Computed values

## CrFe2Pd8 (space group No. 12), (1 0 0) surface, 13.2 Å thick
DFT-HSE06 results
remark: not the ground state; doubtful: it includes the strain energy of another functional's geometry
γ_surf: 1.62 J/m2